Simulation summary

At the r2SCAN+rVV10 level, the (11-20) facet of 2H delafossite InCuO2 (6.7-Å-thick slab) shows an E_surf of 1.20 J/m^2.
At the GGA-PBEsol level, the (100) facet of TiGeSi (Fdd2) (4.9-Å-thick slab) shows a work function Φ of 4.73 eV.
According to GGA-PBEsol, the (111) facet of L12 Pd3La (Pm-3m) (7.2-Å-thick slab) has an E_surf of 1.34 J/m^2.
At the PET-MAD-S 1.6 (machine-learned potential) level, ordered Zr0.25Ti0.75O2 (I-42m) (remark: doubtful: the cell and its end members may not have kept one structure) shows a ΔE_mix vs. P42/nmc ZrO2 and P42/nmc TiO2 of -4.375 meV atom⁻¹.
According to GGA-PBEsol, AlGa2BSb4 (R3m) has a DOS within ~0.4 eV of E_F of 0.061 states/eV per atom.
At the GGA-PBE level, Au on the Pt site in InHgPt (P4_2/mmc) (with 25% gold) (remark: doubtful: the k-mesh, or the interpolation on it, may be too coarse) shows a DOS within ~0.4 eV of E_F of 0.383 states/eV per atom.
At the GGA-PBEsol level, a neutral B interstitial in MoV4Ta (F-43m) (24 atoms per supercell) shows a largest host-atom relaxation distance of 0.495 angstrom.
According to rVV10, a 2D slab of FePTe3 (C2/m) (thickness of 2 layers) (remark: doubtful) has an average distance from each atom to its closest neighbor of 2.515 angstrom, an out-of-plane distance between the outermost atoms of 9.494 angstrom and a mean spacing of neighbouring layers of 6.420 angstrom.